First-principles data

| formula | system | method | total spin population on the Mg atoms [electrons] | total spin population on the Na atoms [electrons] | total spin population on the O atoms [electrons] | total spin population on the Ti atoms [electrons] |
|---|---|---|---|---|---|---|
| MgO | Ti–Na defect pair (Ti_Mg–Na_Mg), Q = -1, S = 1, pseudo-C2v symmetry | DD-PBE0 on HSE06 geometries | 0.06 | 0.00 | 0.25 | 1.69 |